First-principles data

- zinc-blende InP (space group F-43m), P on In's site next to P on In's site, charge -1, spin 1/2, about C1 symmetry, nucleus: P with 3 P at 2.22 to 2.26 Å, part of the defect, 4.81 Å from the atom with the most spin: PBEsol on HSE06 geometries (remark: this charge is never the stable one; rough, as it's sensitive to the k-mesh; the isotropic part lacks core polarization; in a test radical the isotropic part was over 25% off the all-electron value) A_iso(³¹P) 0.98 MHz, b(³¹P) (A∥ = a + 2b) 3.89 MHz
- zinc-blende GaP (space group F-43m), Si on Ga's site next to Te on P's site, charge +1, spin 1/2, about C3v symmetry, nucleus: P with 1 Si at 2.24 Å and 3 Ga at 2.37 to 2.39 Å, 2.24 Å from the atom with the most spin, mean of 3 alike: HSE06 (remark: this charge is never the stable one; the isotropic part lacks core polarization) A_iso(³¹P) 198 MHz, b(³¹P) (A∥ = a + 2b) 5.56 MHz